Computed values

compound	symmetry	functional	electric field gradient V_zz at Cu [×10²¹ V/m²]	η_Q(Cu)	magnitude of e²qQ/h at the Cu site [MHz]	position of the highest-frequency peak in the copper NQR spectrum [MHz]
La2Cu2Ga3	Cmcm	r²SCAN	-3.06	0.01	16.3	8.13